Calculated properties

| Crystal | Symmetry | Method | Remark | E_form [eV per atom] |
|---|---|---|---|---|
| Li2O2V | C2/m, monoclinic | rSCAN | doubtful: it includes the strain energy of another functional's geometry | -2.10 |
| Co4Ni2Ru | Cm, monoclinic | r2SCAN | doubtful: it includes the strain energy of another functional's geometry | 0.08 |
| SrGeTeSe6 | P312 | PBE | - | -0.29 |
| Ga3Ge | P63/mmc, hexagonal | PBE | - | 0.09 |
| NaBaHfBiO6 | F-43m | r2SCAN | - | -2.42 |
| CdO6P2 | C2/m, monoclinic | PBEsol | - | -1.79 |
| InO3Sc | R32, rhombohedral | PBE | - | -2.50 |
| Au4GaSn | R3, rhombohedral | revPBE+D3(BJ) | doubtful: it includes the strain energy of another functional's geometry | -0.06 |